rutile GeO2 in P42/mnm, Si on Ge's site next to a vacancy of Ge, charge -2, spin 1, about C1 symmetry, nucleus: O with 2 Ge at 1.77 to 1.78 Å, 2.91 Å from the atom with the most spin by PBEsol on HSE06 geometries (remark: the sign means little, as η is near 1) -> ¹⁷O C_Q -5.96 MHz